Computed values

substitutional Al on the Ni sublattice at the Σ9 (221)/[1-10] STGB in CsCl-type NiAl, antisite on the Ni sublattice, 1.3 Å from the boundary plane, areal density 1/0.74 nm⁻²; r2SCAN (remark: not checked against measurements); segregation energy E$_{seg}$ (zero: solute substituting in bulk NiAl, negative: bound) -1.17 eV